First-principles data

| compound | system | method | remark | ¹⁷O NMR quadrupolar coupling parameter C_Q [MHz] | electric-field-gradient (EFG) asymmetry η |
|---|---|---|---|---|---|
| a-InGaZnO4 cooled at a rate of 270 × 10¹² K/s | O atom (bonded to 1 In, 1 Ga and 2 Zn; 3.77 Å from the defect) at an O vacancy holding one H (charge -1; as H on metal; the missing O was bonded to 1 In, 1 Ga and 2 Zn; nearest metals Ga at 1.9 Å, In at 2.2 Å, Zn at 2.2 Å, Zn at 2.7 Å and Zn at 3.6 Å) | DFT-r2SCAN | such values missed their lab check; a learned potential made the glass; it may ionize in a larger cell; metals trap two of the electrons, and in HSE06 such forms are almost never as stable as charge +1 | -2.49 | 0.44 |